Ta4As3P [C2]
functional: PBEsol
TaAs–TaP mixing energy (I41md endmembers as reference): 10.84 meV per atom

ordered TaAs$_{0.25}$P$_{0.75}$ [C2, monoclinic]
functional: LDA
remark: doubtful: it includes the strain energy of another functional's geometry
TaAs–TaP mixing energy (I41md endmembers as reference): 10.61 meV per atom